FeNiB2 in #38, -1% biaxial strain parallel to (001) | PBEsol | density of states within about 0.2 eV of the Fermi level: 0.451 states/eV per atom | mean Fermi velocity: 3.047 10⁵ m/s | spin polarisation near the Fermi level: 5.60 % | largest spin moment on one atom: 0.922 μB | energy relative to the unstrained cell: 2.552 meV/atom | mean in-plane stress, positive in tension: -5.274 GPa
B20 PtAl in #198, pressurized to 9 GPa | PBE (remark: doubtful) | density of states within about 0.2 eV of the Fermi level: 0.155 states/eV per atom
Ti6InSb in P-6m2, at 7.5 GPa | WC | density of states within about 0.2 eV of the Fermi level: 1.042 states/eV per atom
TaNb2C3 in Immm, +1.5% biaxial strain in the (001) plane, other dimensions held | PBE | density of states within about 0.2 eV of the Fermi level: 0.355 states/eV per atom | energy relative to the unstrained cell: 11.33 meV/atom | mean in-plane stress, positive in tension: 10.50 GPa